Computed values

ordered Si0.5Ge0.5 [P-1], substitutional phosphorus impurity at the silicon site (PSi) (next to 1 Ge and 3 Si), 1 in 16 | DFT (PBE) (remark: doubtful: it includes the strain energy of another functional's geometry) | energy of substitution 0.46 eV
ordered Sn0.25Si0.75O2 [Immm], substitutional aluminum impurity at the silicon site (AlSi) (6-fold site), 1 in 12 | MACE-MPA-0 (machine-learned potential) | energy of substitution -0.68 eV
W3MoS6Se2 [Pm], substitutional phosphorus impurity at the sulfur site (PS) (site 5 of 6), 1 in 12 | PBE+D3(BJ) | energy of substitution 1.62 eV
Cs2HgS2 [P2_1/c], substitutional silver impurity at the mercury site (AgHg), 1 in 6 | r2SCAN meta-GGA (remark: doubtful: it includes the strain energy of another functional's geometry) | energy of substitution 1.30 eV
TiV3O8 [Cmmm], substitutional nitrogen impurity at the oxygen site (N_O) (site 3 of 3), 1 in 16 | r2SCAN meta-GGA | energy of substitution 3.19 eV
MgIn2HfO6 [P-3m1], substitutional bismuth impurity at the magnesium site (BiMg), 1 in 4 | r²SCAN+SOC (remark: doubtful: it includes the strain energy of another functional's geometry) | energy of substitution 3.66 eV
ZnGeP2 [P-4m2], substitutional silicon impurity at the phosphorus site (SiP), 1 in 16 | r2SCAN meta-GGA (remark: doubtful: it includes the strain energy of another functional's geometry) | energy of substitution 1.48 eV
SnGeS3Se [C2/m], substitutional bromine impurity at the sulfur site (BrS) (next to 1 Ge and 2 Sn), 1 in 12 | r²SCAN+D3(BJ)+SOC (remark: doubtful: it includes the strain energy of another functional's geometry) | energy of substitution -0.45 eV
Hf2S2SeTe [P3m1], Lu substituting for Hf (6-fold site), 1 in 8 | r²SCAN+D3(BJ) | energy of substitution -0.29 eV
ordered Hf0.5Ti0.5N [Pmmm], substitutional sulfur impurity at the nitrogen site (SN) (next to 2 Hf and 4 Ti), under +0.5% of biaxial strain in the (100) plane ({110} on the underlying cubic axes), 1 in 16 | PET-OMat-S (machine-learned potential) | energy of substitution 2.28 eV
BaSrNb2O6 [I4/mmm], substitutional hydrogen impurity at the oxygen site (HO), 1 in 18 | DFT (PBEsol) | energy of substitution 5.35 eV
PtBiTe [P213], Cl substituting for Te, 1 in 8 | SCAN (remark: doubtful: it includes the strain energy of another functional's geometry) | energy of substitution 0.40 eV